DFT results

Task: estimate the HSEsol result for orthorhombic LiAgInCl<sub>3</sub> (Imm2) (remark: doubtful: it includes the strain energy of another functional's geometry).
Answer: ΔE<sub>mix</sub> vs. Immm Li<sub>2</sub>InCl<sub>3</sub> and Immm Ag<sub>2</sub>InCl<sub>3</sub> 3.465 meV atom⁻¹